Computed values

HISS gives a Si dangling bond (backed by three Si) with added S near the interface of SiO2 on Si0.75Ge0.25(001) strained to Si (d_int = 0.8 Å (in Si0.75Ge0.25, from interface #2)) (remark: one site in one model; one charge is only metastable; a lower structure may be missing; the passivant also bonds to other atoms; the defect moves or rebonds away from this site; a nearby site is lower; its depth differs with its charge; the same calculation in HSE06 missed its lab check) a 0/-1 trap level above the Si0.75Ge0.25 valence band edge of 1.59 eV.